{"compound": "amorphous InGaZnO4 with 6.9 OH groups/nm²", "system": "B atom (bonded to 3 Cl, and to O of the surface) of intact adsorbed BCl3, surface coverage 0.86 nm⁻²", "method": "PBEsol ΔSCF on r2SCAN+rVV10 geometries", "remark": "its lab check passed, but had no case like this; one small patch, and a learned potential made the glass; the surface is metastable, as it has a lower form; a bond of the surface opens", "B 1s core ionization energy (relative to the vacuum level of the surface with no adsorbate, calibrated using one experimental peak) [eV]": 197.45}